1. Ta5Ru6In (P2/m): DFT-r2SCAN minimum tantalum–ruthenium bond distance d_min 2.69 Å, minimum ruthenium–indium bond distance d_min 2.76 Å
2. Co2GeZn2 (P4/mbm, No. 127): DFT-r2SCAN minimum cobalt–germanium bond distance d_min 2.25 Å, minimum cobalt–zinc bond distance d_min 2.55 Å
3. AgF6Na5 (C2/m, No. 12): DFT-r2SCAN minimum sodium–fluorine bond distance d_min 2.23 Å, minimum silver–fluorine bond distance d_min 2.42 Å
4. Rh2Si2U (I4/mmm, No. 139): DFT-r2SCAN first-neighbor distance r(Si–Si) 2.40 Å, minimum rhodium–silicon bond distance d_min 2.41 Å, minimum uranium–silicon bond distance d_min 3.11 Å
5. Ga2Mg3Sr3 (Pnma, No. 62): DFT-r2SCAN minimum magnesium–gallium bond distance d_min 2.83 Å, minimum strontium–gallium bond distance d_min 3.37 Å, minimum strontium–magnesium bond distance d_min 3.38 Å
6. Ni4O9P2 (P2_1/c, No. 14): r2SCAN+U minimum phosphorus–oxygen bond distance d_min 1.52 Å, minimum nickel–oxygen bond distance d_min 1.91 Å
7. SbTi2V (Ama2, No. 40): DFT-r2SCAN first-neighbor distance r(Ti–Ti) 2.55 Å, minimum titanium–vanadium bond distance d_min 2.55 Å, minimum vanadium–antimony bond distance d_min 2.86 Å
8. AsNa (P2_12_12_1, No. 19): DFT-r2SCAN first-neighbor distance r(As–As) 2.46 Å, minimum sodium–arsenic bond distance d_min 2.95 Å
9. Nb2Te3 (P2_1/m, No. 11): DFT-r2SCAN minimum niobium–tellurium bond distance d_min 2.70 Å
10. HI3Sc2 (C2/m, No. 12): r2SCAN+rVV10 minimum scandium–hydrogen bond distance d_min 2.06 Å, minimum scandium–iodine bond distance d_min 2.84 Å
11. BaInSiH (P3m1): DFT-r2SCAN minimum indium–hydrogen bond distance d_min 1.96 Å, minimum barium–hydrogen bond distance d_min 2.65 Å, minimum indium–silicon bond distance d_min 2.65 Å
12. C17H17N3O2S (P21): r2SCAN+rVV10 minimum carbon–hydrogen bond distance d_min 1.08 Å, first-neighbor distance r(N–N) 1.14 Å, first-neighbor distance r(C–C) 1.33 Å, minimum oxygen–sulfur bond distance d_min 1.45 Å
13. BaCa2Rh (Cmcm): DFT-r2SCAN minimum calcium–rhodium bond distance d_min 2.97 Å, minimum barium–rhodium bond distance d_min 3.06 Å
14. BiPtSe (P3m1, No. 156): DFT-r2SCAN minimum platinum–selenium bond distance d_min 2.59 Å, minimum bismuth–platinum bond distance d_min 2.74 Å
15. C14H18CuN4O14 (P-1, No. 2): r2SCAN+rVV10 minimum nitrogen–copper bond distance d_min 1.98 Å
16. BaIrGa3 (Pm-3m): DFT-r2SCAN minimum iridium–gallium bond distance d_min 2.42 Å, minimum barium–gallium bond distance d_min 3.43 Å
17. ClFr3H2 (P-3m1, No. 164): r2SCAN+rVV10 minimum francium–hydrogen bond distance d_min 3.23 Å, minimum francium–chlorine bond distance d_min 3.49 Å
18. AgLa (Cmcm, No. 63): DFT-r2SCAN first-neighbor distance r(Ag–Ag) 2.98 Å, minimum lanthanum–silver bond distance d_min 3.21 Å
19. F6InLiTl2 (Fm-3m, No. 225): DFT-r2SCAN minimum indium–fluorine bond distance d_min 2.09 Å, minimum lithium–fluorine bond distance d_min 2.11 Å, minimum thallium–fluorine bond distance d_min 2.97 Å
20. Pd5Zr (C2/m, No. 12): DFT-r2SCAN first-neighbor distance r(Pd–Pd) 2.79 Å, minimum zirconium–palladium bond distance d_min 2.80 Å
21. RbNa2NpCl6 (R3): r2SCAN+rVV10 minimum sodium–chlorine bond distance d_min 2.72 Å, minimum neptunium–chlorine bond distance d_min 2.76 Å, minimum rubidium–chlorine bond distance d_min 3.17 Å
22. IrO4Pt (P2/m, No. 10): DFT-r2SCAN minimum iridium–oxygen bond distance d_min 1.96 Å, minimum platinum–oxygen bond distance d_min 1.99 Å
23. Al3Ni (P4_2/n, No. 86): DFT-r2SCAN minimum nickel–aluminum bond distance d_min 2.41 Å
24. LaRh9Sr2 (R-3m, No. 166): DFT-r2SCAN first-neighbor distance r(Rh–Rh) 2.59 Å, minimum lanthanum–rhodium bond distance d_min 3.09 Å, minimum strontium–rhodium bond distance d_min 3.13 Å